First-principles data

- oxygen interstitial near the heterointerface of an amorphous SiO2 film on amorphous InGaZnO4, in a-InGaZnO4, 4.7 Å from interface 1, bonded to 1 In, 1 O and 1 Zn for q = +2, to 1 Ga, 1 In and 1 Zn for q = -2: HSE06 hybrid DFT (remark: one site in one model; the glass itself may hold the carrier; not converged with the cell's size; this method missed its lab check) 0/-2 trap level above the valence band edge of amorphous InGaZnO4 1.94 eV, E_c − E(0/-2), amorphous InGaZnO4 0.68 eV, 0/-2 trap level above the valence band edge of amorphous SiO2 2.30 eV, E_c − E(0/-2), amorphous SiO2 5.17 eV
- WC in P-6m2, WC-type structure, under a constant hydrostatic pressure of 8 GPa, in tension along [0001], other stresses relaxed, stress and strain counted from the hydrostatic state: r2SCAN meta-GGA (remark: past the first instability in r2SCAN) volume change at 30% tensile strain 18.1 %, volume change at 32.5% tensile strain 19.4 %, volume change at 35% tensile strain 20.4 %
- reaction of HF with SiF3–Ge(SiH3)3 (model compound for SiGe) that cleaves the Si–Ge linkage in aqueous solution, 3 extra explicit H2O, [etchant] = 1 M, associative pathway: PBE0-D3(BJ)/SMD//B3LYP-D4 (remark: this method missed its lab check; B3LYP-D4 and ωB97M-V disagree, so the saddle may be misplaced; ωB97M-V's barriers for Ge and SiGe are far above those from measured etch rates) effective activation Gibbs energy at 25 °C (maximum rise above the lowest preceding minimum, reactants included) 65.7 kJ/mol, log10 of the reaction rate per bond in 1/s from the Eyring equation at 25 °C with 1 M etchant 1.3
- aluminium nitride, Zn–H defect pair (Zn_{Al}–H_{i}), total spin moment of 0 μB in the 0 charge state and 1 μB in the -1 charge state, with a metastable structure in the 0 charge state: r2SCAN meta-GGA (remark: one charge is never the lowest (negative U); such energies were too low in their lab check) E_opt (vertical), electron photoionization to the conduction band from charge -1 4.28 eV, photon energy of vertical emission on hole capture at charge -1, if radiative 0.62 eV